| Compound | Symmetry | System | Functional | Remark | Result |
|---|---|---|---|---|---|
| c-BN | - | beryllium replacing boron adjacent to an interstitial hydrogen atom, charge 0, Cs symmetry, local vibrational mode: the highest of 2, mainly a stretch of N-H | r²SCAN | rough, as the stretch pulls hard on its neighbours | ω_harm 3304 1/cm; wavenumber ν̃ in the harmonic approximation for ²H on the defect's H site 2414 1/cm; ν̃_harm (¹⁴N → ¹⁵N at an N 1.02 Å from the defect H) 3297 1/cm |
| Ru(0001), with a quarter layer of O in hcp hollows (2×2) | - | band of the C-C stretch of CH bonded to two C and Ru (mixed with the bend of CH bonded to two C and Ru; the highest in wavenumber of 3 such; 3 modes per cell) at the reacting site after the step RuCp2 → C10H9Ru* + H* (RuCp2 dissociates at a C-H bond of a ring), 1.0 nm² cell | rev-vdW-DF2 | such values missed their lab check in r2SCAN+rVV10; the product may have lower forms | intensity-weighted band centre (harmonic) 1353 1/cm |
| cubic BAs | F-43m, no. 216 | missing arsenic atom adjacent to an interstitial hydrogen atom, charge +1, C3v symmetry, local vibrational mode: the 2nd highest of 3 found about its light atoms, a bend or wag of H across its bond to B, 2-fold degenerate | RPBE at r²SCAN's lattice | - | harmonic vibrational frequency (64-site supercell, single k-point) 819 1/cm |
| hydroxylated monoclinic ZrO2(001), with 7.5 bridging OH per nm² | - | band of the rock of CH3 bonded to Si (mixed with the antisymmetric Si-C stretch of CH3 bonded to Si; the 2nd highest in wavenumber of 3 such; 2 modes per cell) at the reacting site after the step O-H* + SiMe3(NMe2) → O-SiMe3* + HNMe2, 1.1 nm² cell | r²SCAN+rVV10 | such values missed their lab check in r2SCAN+rVV10; the product may have lower forms | intensity-weighted band centre (harmonic) 763 1/cm; vibrational wavenumber in the harmonic approximation with hydrogen exchanged for deuterium 621 1/cm |